Q: What does PBEsol on r²SCAN+rVV10 geometries give for a substrate-free Hf0.5Zr0.5O2 film with a thickness of 8 cation layers, cut parallel to the (101) plane of the polar Pca21 crystal (polar axis c, Hf and Zr in alternate planes, with 1 × (O replaced by N on the positive face and O replaced by F on the negative face) per 37 Å² cell) (remark: not checked against measurements; the bare film is only metastable)?
A: The energy change from the bare film (per pair of charges put on the faces, taking up HF and NH3 and giving off H2O, negative if favorable) is -0.309 eV.

Q: What does PBEsol on r²SCAN+rVV10 geometries give for a substrate-free HfO2 film with a thickness of 8 cation layers, cut parallel to the (011) plane of the polar Pca21 crystal ([001] polar axis, 1×2 in-plane supercell, 1 extra O²⁻ on the positive surface and 1 missing from the negative surface per 74 Å²) (remark: not checked against measurements; the bare film is only metastable)?
A: The energy change from the bare film (per pair of charges put on the faces, negative if favorable) is -1.356 eV.

Q: What does PBEsol on r²SCAN+rVV10 geometries give for a substrate-free ZrO2 film with a thickness of 8 cation layers, cut parallel to the (011) plane of the polar Pca21 crystal (bulk P ∥ c, 1 × [substitutional N_O on the +P face, H⁺(ads) on the −P face] per 38 Å² cell) (remark: not checked against measurements; the bare film is only metastable)?
A: The energy change from the bare film (per pair of charges put on the faces, taking up NH3 and giving off H2O, negative if favorable) is 0.413 eV.